Calculated properties

According to r2SCAN meta-GGA, Sc2GeSe (R-3m, No. 166) (remark: without LO-TO splitting) has a highest zone-center phonon of 261 cm⁻¹.